DFT results

## Al1 F6 In1 (space group No. 148)
r2SCAN results
calculated electronic band gap: 6.28 eV

## Cl4 H2 Rb1 Tl1 (space group No. 97)
r2SCAN+rVV10 results
calculated electronic band gap: 4.54 eV